Simulation summary

We ran DFT-PBE on W4S5Se3 (Pm) and found that its calculated maximum gap around the Fermi energy is 0.854 eV and its calculated energy gap between occupied and unoccupied states is 0.854 eV.